triclinic LiV4OF11 (space group P1) by r²SCAN+U → field gradient Vzz (Li) 0.063 ×10²¹ V/m², field gradient's asymmetry (Li) 0.83, quadrupole coupling size (Li) 0.061 MHz, highest NQR line (Li) 0.034 MHz, field gradient Vzz (O) 1.44 ×10²¹ V/m², field gradient's asymmetry (O) 0.57
hexagonal SrAuSb (space group P63/mmc) by r²SCAN+rVV10 → field gradient Vzz (Sr) 0.19 ×10²¹ V/m², field gradient's asymmetry (Sr) 0.00, quadrupole coupling size (Sr) 1.41 MHz, highest NQR line (Sr) 0.235 MHz, field gradient Vzz (Sb) -23.0 ×10²¹ V/m², field gradient's asymmetry (Sb) 0.00
K2SbCl3F2 (space group P212121) by r²SCAN → field gradient Vzz (Sb) -22.6 ×10²¹ V/m², field gradient's asymmetry (Sb) 0.17, quadrupole coupling size (Sb) 296 MHz, highest NQR line (Sb) 88.4 MHz
monoclinic YCrO4F (space group C2/m) by r²SCAN → field gradient Vzz (F) 3.09 ×10²¹ V/m², field gradient's asymmetry (F) 0.45
PdAgZn4 (space group F-43m) by r²SCAN → field gradient Vzz (Pd) 0.00 ×10²¹ V/m², field gradient Vzz (Ag) 0.00 ×10²¹ V/m², field gradient Vzz (Zn) -3.68 ×10²¹ V/m², field gradient's asymmetry (Zn) 0.00, quadrupole coupling size (Zn) 10.8 MHz, highest NQR line (Zn) 3.25 MHz
rhombohedral Y3AgAl8 (space group R3m) by r²SCAN → field gradient Vzz (Ag) -0.87 ×10²¹ V/m², field gradient's asymmetry (Ag) 0.00
monoclinic Sr3In2Si4 (space group C2/m) by r²SCAN → field gradient Vzz (In) 10.4 ×10²¹ V/m², field gradient's asymmetry (In) 0.68, quadrupole coupling size (In) 195 MHz, highest NQR line (In) 31.2 MHz
orthorhombic TiGeSe4 (space group Cmc21) by r²SCAN+rVV10 → field gradient Vzz (Ti) -3.03 ×10²¹ V/m², field gradient's asymmetry (Ti) 0.03, quadrupole coupling size (Ti) 18.1 MHz, highest NQR line (Ti) 3.87 MHz, field gradient Vzz (Ge) -12.6 ×10²¹ V/m², field gradient's asymmetry (Ge) 0.19
monoclinic ordered K0.5Na0.5ScCl4 (space group P2/m) by r²SCAN+rVV10 → field gradient Vzz (K) -1.56 ×10²¹ V/m², field gradient's asymmetry (K) 0.76, quadrupole coupling size (K) 2.27 MHz, highest NQR line (K) 1.24 MHz, field gradient Vzz (Na) -0.86 ×10²¹ V/m², field gradient's asymmetry (Na) 0.62
monoclinic CsInP2Se7 (space group C2) by r²SCAN+rVV10 → field gradient Vzz (Cs) 5.86 ×10²¹ V/m², field gradient's asymmetry (Cs) 0.64, quadrupole coupling size (Cs) 0.486 MHz, highest NQR line (Cs) 0.100 MHz, field gradient Vzz (In) -2.30 ×10²¹ V/m², field gradient's asymmetry (In) 0.95
C13H20ClN3O2 (space group P-1) by r²SCAN+rVV10 → field gradient Vzz (Cl) -2.43 ×10²¹ V/m², field gradient's asymmetry (Cl) 0.93, quadrupole coupling size (Cl) 4.80 MHz, highest NQR line (Cl) 2.72 MHz
triclinic FrCu(SO4)2 (space group P-1) by r²SCAN → field gradient Vzz (S) -3.89 ×10²¹ V/m², field gradient's asymmetry (S) 0.83, quadrupole coupling size (S) 6.53 MHz, highest NQR line (S) 3.63 MHz
monoclinic Sc2Rh2In3 (space group C2/m) by r²SCAN → field gradient Vzz (Sc) -2.84 ×10²¹ V/m², field gradient's asymmetry (Sc) 0.46, quadrupole coupling size (Sc) 15.1 MHz, highest NQR line (Sc) 3.17 MHz, field gradient Vzz (Rh) 6.42 ×10²¹ V/m², field gradient's asymmetry (Rh) 0.32
La7BiBr12 (space group R-3m) by r²SCAN+rVV10 → field gradient Vzz (Bi) 36.0 ×10²¹ V/m², field gradient's asymmetry (Bi) 0.00, quadrupole coupling size (Bi) 368 MHz, highest NQR line (Bi) 61.3 MHz
monoclinic RbLa2Cl6 (space group C2/c) by r²SCAN+rVV10 → field gradient Vzz (Rb) -3.93 ×10²¹ V/m², field gradient's asymmetry (Rb) 0.42, quadrupole coupling size (Rb) 12.7 MHz, highest NQR line (Rb) 6.53 MHz, field gradient Vzz (La) 6.23 ×10²¹ V/m², field gradient's asymmetry (La) 0.42
monoclinic Cu5Al2Te7 (space group C2) by r²SCAN+rVV10 → field gradient Vzz (Al) 0.61 ×10²¹ V/m², field gradient's asymmetry (Al) 0.27, quadrupole coupling size (Al) 2.15 MHz, highest NQR line (Al) 0.637 MHz
tetragonal Zr3Ge2 (space group P4/mbm) by r²SCAN → field gradient Vzz (Ge) 7.12 ×10²¹ V/m², field gradient's asymmetry (Ge) 0.37, quadrupole coupling size (Ge) 33.7 MHz, highest NQR line (Ge) 5.56 MHz
monoclinic C15H16FeO2 (space group P21) by r²SCAN+rVV10 → field gradient Vzz (Fe) 12.0 ×10²¹ V/m², field gradient's asymmetry (Fe) 0.04
rhombohedral K3Tl3PbO8 (space group R-3m) by r²SCAN → field gradient Vzz (K) -3.52 ×10²¹ V/m², field gradient's asymmetry (K) 0.56, quadrupole coupling size (K) 5.14 MHz, highest NQR line (K) 2.70 MHz, field gradient Vzz (Tl) 14.8 ×10²¹ V/m², field gradient's asymmetry (Tl) 0.03
rhombohedral LiCa2Rh3 (space group R-3m) by r²SCAN → field gradient Vzz (Li) -0.27 ×10²¹ V/m², field gradient's asymmetry (Li) 0.00, quadrupole coupling size (Li) 0.262 MHz, highest NQR line (Li) 0.131 MHz, field gradient Vzz (Ca) -0.99 ×10²¹ V/m², field gradient's asymmetry (Ca) 0.00
FrZnBP2O8 (space group P-1) by r²SCAN → field gradient Vzz (Fr) 8.29 ×10²¹ V/m², field gradient's asymmetry (Fr) 0.52, field gradient Vzz (Zn) -1.87 ×10²¹ V/m², field gradient's asymmetry (Zn) 0.41, quadrupole coupling size (Zn) 5.50 MHz, highest NQR line (Zn) 1.60 MHz
orthorhombic CaLaGa2 (space group Amm2) by r²SCAN → field gradient Vzz (Ca) 0.50 ×10²¹ V/m², field gradient's asymmetry (Ca) 0.50, quadrupole coupling size (Ca) 0.489 MHz, highest NQR line (Ca) 0.102 MHz, field gradient Vzz (La) 1.30 ×10²¹ V/m², field gradient's asymmetry (La) 0.29
NiAgZn4 (space group C2/m) by r²SCAN → field gradient Vzz (Ni) -1.35 ×10²¹ V/m², field gradient's asymmetry (Ni) 0.36, quadrupole coupling size (Ni) 5.27 MHz, highest NQR line (Ni) 2.69 MHz, field gradient Vzz (Ag) -1.45 ×10²¹ V/m², field gradient's asymmetry (Ag) 0.49
Ba2MnPtO6 (space group P-3m1) by r²SCAN+U → field gradient Vzz (Ba) 13.6 ×10²¹ V/m², field gradient's asymmetry (Ba) 0.00, quadrupole coupling size (Ba) 77.6 MHz, highest NQR line (Ba) 38.8 MHz, field gradient Vzz (Mn) -0.55 ×10²¹ V/m², field gradient's asymmetry (Mn) 0.00
monoclinic Ga2SeS2 (space group Cc) by r²SCAN → field gradient Vzz (Se) -18.7 ×10²¹ V/m², field gradient's asymmetry (Se) 0.13
cubic ErMnNi4 (space group F-43m) by r²SCAN → field gradient Vzz (Er) 0.00 ×10²¹ V/m², field gradient Vzz (Mn) 0.00 ×10²¹ V/m², field gradient Vzz (Ni) -2.39 ×10²¹ V/m², field gradient's asymmetry (Ni) 0.00, quadrupole coupling size (Ni) 9.37 MHz, highest NQR line (Ni) 4.69 MHz
tetragonal Fe3NiAl4 (space group P4/mmm) by r²SCAN → field gradient Vzz (Ni) 1.88 ×10²¹ V/m², field gradient's asymmetry (Ni) 0.00, quadrupole coupling size (Ni) 7.38 MHz, highest NQR line (Ni) 3.69 MHz
TlMnGe2Br8 (space group P-1) by r²SCAN+U+rVV10 → field gradient Vzz (Tl) 7.01 ×10²¹ V/m², field gradient's asymmetry (Tl) 0.78, field gradient Vzz (Mn) 1.70 ×10²¹ V/m², field gradient's asymmetry (Mn) 0.97, quadrupole coupling size (Mn) 13.6 MHz, highest NQR line (Mn) 3.62 MHz
monoclinic TiV4Fe (space group C2/m) by r²SCAN → field gradient Vzz (Ti) 1.52 ×10²¹ V/m², field gradient's asymmetry (Ti) 0.99, quadrupole coupling size (Ti) 9.10 MHz, highest NQR line (Ti) 1.74 MHz, field gradient Vzz (Fe) -1.65 ×10²¹ V/m², field gradient's asymmetry (Fe) 0.25
trigonal ordered W0.5Mo0.5TeSe (space group P3m1) by r²SCAN+rVV10 → field gradient Vzz (W) -17.3 ×10²¹ V/m², field gradient's asymmetry (W) 0.00, field gradient Vzz (Mo) -6.53 ×10²¹ V/m², field gradient's asymmetry (Mo) 0.00, quadrupole coupling size (Mo) 3.47 MHz, highest NQR line (Mo) 1.04 MHz
trigonal Tl3CaCd2F9 (space group P-3m1) by r²SCAN → field gradient Vzz (Ca) -0.70 ×10²¹ V/m², field gradient's asymmetry (Ca) 0.00, quadrupole coupling size (Ca) 0.692 MHz, highest NQR line (Ca) 0.148 MHz, field gradient Vzz (Cd) 0.75 ×10²¹ V/m², field gradient's asymmetry (Cd) 0.00
rhombohedral CdIn4Sb4S (space group R3m) by r²SCAN+rVV10 → field gradient Vzz (Cd) -5.01 ×10²¹ V/m², field gradient's asymmetry (Cd) 0.00, field gradient Vzz (S) 1.21 ×10²¹ V/m², field gradient's asymmetry (S) 0.00, quadrupole coupling size (S) 2.03 MHz, highest NQR line (S) 1.01 MHz